| Crystal | Space group | Theory | Remark | Volume [Å3/atom] |
|---|---|---|---|---|
| SmTlS2 | R-3m | PBEsol | - | 26.0 |
| rhombohedral AuBi2Pt | R-3m | PET-OMAD-S (machine-learned potential) | doubtful: it relaxed to a cell whose proportions differ from the given one's by over 8% | 23.9 |
| triclinic B4BiK2O12P | P-1 | SevenNet-0 (machine-learned potential) | - | 12.4 |
| D03 Fe3Ni | - | EAM (force field) | - | 11.7 |